{"compound": "β-Si3N4", "space_group": "P63/m", "system": "Cr on Si's site, charge 0, spin 1, about Cs symmetry, nucleus: Si with 4 N at 1.71 to 1.74 Å, 2.94 Å from the atom with the most spin, mean of 4 alike", "method": "PBEsol on HSE06 geometries", "remark": "the isotropic part lacks core polarization", "isotropic ²⁹Si hyperfine coupling a [MHz]": -11.2, "axial ²⁹Si hyperfine coupling b (A∥ = a + 2b) [MHz]": -0.91}
{"compound": "GaN", "space_group": "P6₃mc", "system": "ordered alloy with indium at a site fraction x = 1/6 on the gallium sublattice, hexagonal wurtzite, P31m-symmetric Ga₅InN₆ cell with no net charge, shear deformation in the (101̄0)[1̄21̄0] system, otherwise stress-free", "method": "RPBE", "remark": "not checked against measurements; earlier instabilities weren't tested", "ideal shear strength (first peak of the true stress) [GPa]": 16.1, "engineering shear strain at the peak stress [%]": 28, "change in the ideal shear strength from the pure host's [%]": -13.5}